## Hg₃BeTe₄ (space group P4̄3m, No. 215), temperature: 300
HSE results
lattice thermal conductivity along the most conductive direction at 300 K from the Boltzmann transport equation with HSE06: 1.45 W/m-K
Tr(κL)/3 of the isotope-pure crystal at 300 K from the phonon Boltzmann equation with HSE06: 1.46 W/m-K
Γ_4ph/Γ_total of heat-carrying modes (300 K, BTE, HSE06): 29.7 %
MFP below which phonons contribute 50% of κ_lat at 300 K (HSE06, BTE): 55.1 nm
BTE-calculated a-axis lattice thermal conductivity κL at T = 300 K at the HSE06 level: 1.45 W/m-K
lattice contribution to the thermal conductivity along b at 300 K (Boltzmann transport, HSE06 hybrid functional): 1.45 W/m-K

## orthorhombic calcium titanium trioxide (space group Pnma, No. 62)
HSE results
lattice thermal conductivity along the most conductive direction at 300 K from the Boltzmann transport equation with HSE06: 3.17 W/m-K

## Sr2Bi2O5 (space group P21/m)
HSE results
lattice thermal conductivity along the most conductive direction at 300 K from the Boltzmann transport equation with HSE06: 3.00 W/m-K

## RbInTe₂ (space group I4/mcm, No. 140)
HSE results
lattice thermal conductivity along the most conductive direction at 300 K from the Boltzmann transport equation with HSE06: 1.86 W/m-K